monoclinic MnFe2Ga3 (101) (C2/m, #12)
functional: r2SCAN
surface energy γ: 1.5 J/m^2

tetragonal La2Co2O3Se2 (I4/mmm, #139), transition: Néel
functional: HSE06 fit to orders
Curie–Weiss temperature Θ_CW from a spin-model fit to HSE06 energies of magnetic orders: -184 K

orthorhombic Ti3CAs (Cmcm, #63)
functional: a learned potential, quasi-harmonic to first order, on a structure that the potential relaxed and DFT didn't
linear thermal expansion coefficient α_c at 300 K calculated with a machine learning interatomic potential: 5.9 ×10⁻⁶ K⁻¹

Mg5Te4S (Immm)
functional: r2SCANh
magnetic moment: 0.0 μ_B/atom

monoclinic Pt2V8O15 (110) (C2/c, #15)
functional: r2SCAN
surface energy γ: 0.8 J/m^2

tetragonal La5AgS8 (110) (I-4, #82)
functional: r2SCAN
surface energy γ: 0.6 J/m^2

monoclinic Ba3Sn4P6 (P21/m, #11)
functional: r2SCAN
formation energy per atom: -0.7 eV per atom

cubic CuBC4N4 (P-43m, #215)
functional: HSE06
theoretical minimum direct energy gap: 4.98 eV